Calculated properties

1. monoclinic ordered In0.75Al0.25P(010) surface in Cm, d_slab = 10.3 Å: DFT-PBEsol ionization energy 5.34 eV
2. Mo4SSe7 in Cm, sheet, 1 layer: r2SCAN+D3(BJ) (remark: doubtful) ionization energy 5.53 eV
3. A-type yttria(0001) surface in P-3m1, d_slab = 5.8 Å: DFT-PBEsol ionization energy 6.41 eV
4. wurtzite aluminum nitride(10-10) surface, d_slab = 5.4 Å: DFT-PBE ionization energy 5.65 eV [experiment: AlN (P63mc): ionisation energy = 9.5 eV (air-exposed epitaxial film, unchanged after sputter and anneal, synchrotron ARUPS)]
5. rhombohedral HfZrN2Cl2 in R3m, ultrathin sheet, layer count 1: DFT-PBE (remark: doubtful) ionization energy 6.85 eV
6. trigonal InGaPAs(11-20) surface in P3m1, d_slab = 4.1 Å: DFT-PBEsol ionization energy 5.58 eV
7. monoclinic ordered GeS0.5Te0.5(010) surface in Cm, d_slab = 8.1 Å: DFT-HSE06 ionization energy 5.34 eV
8. Ga2NAs in P3m1, (11-20) surface, 5.4 Å film: r2SCAN+rVV10 ionization energy 5.27 eV
9. GeHfO4 in Cmmm, (100) surface, 13.1 Å film: HSE06@PBE ionization energy 9.12 eV
10. trigonal ZnHgSSe(11-20) surface in P3m1, d_slab = 8.3 Å: DFT-HSE06 ionization energy 6.47 eV
11. monoclinic ordered ZnS0.5Se0.5(010) surface in Cm, d_slab = 9.7 Å: DFT-PBEsol ionization energy 5.88 eV
12. monoclinic Zr2O2STe(100) surface in P2_1, d_slab = 5.8 Å: DFT-PBE ionization energy 4.95 eV
13. rhombohedral AuGaSTe(11-20) surface in R3m, d_slab = 6.4 Å: DFT-PBE ionization energy 4.97 eV
14. trigonal InGaSSe in P3m1, ultrathin sheet, layer count 1: HSE06@PBE ionization energy 6.39 eV
15. BiSbSeTe2, neutral antisite bismuth on the antimony sublattice (BiSb) in a sheet, supercell of 20 atoms: DFT-PBE ionization energy 5.27 eV
16. InAlP2 in Pmc21, (010) surface, 13.8 Å film: DFT-PBEsol ionization energy 5.37 eV
17. Mo3S4Se2, neutral antisite sulfur on the selenium sublattice (SSe) (site 2 of 2) in a sheet, supercell of 27 atoms: DFT (LDA) (remark: doubtful) ionization energy 5.78 eV
18. CdPbO2 in P21/m, (010) surface, 8.0 Å film: DFT-PBE ionization energy 5.10 eV
19. trigonal SnGe2SeTe2(010) surface in P3m1, d_slab = 8.5 Å: vdW-DF ionization energy 4.78 eV
20. trigonal Al2GaP2As(11-20) surface in P3m1, d_slab = 5.9 Å: DFT-r2SCAN ionization energy 5.68 eV
21. monoclinic ordered Mo0.5W0.5S2 in Cm, ultrathin sheet, 2 ML: DFT (LDA) (remark: doubtful) ionization energy 5.51 eV
22. rock-salt CsCl in Fm-3m, (001) surface, 7.1 Å film: DFT-HSE06 ionization energy 6.71 eV [experiment: CsCl (Pm-3m): ionisation energy = 7.71 eV (photoelectric threshold)]
23. monoclinic ordered Sb2Se1.5Te1.5(010) surface in C2/m, d_slab = 4.1 Å: DFT (LDA) ionization energy 4.76 eV
24. α-lead monoxide, ultrathin sheet, 2 ML: revPBE ionization energy 4.16 eV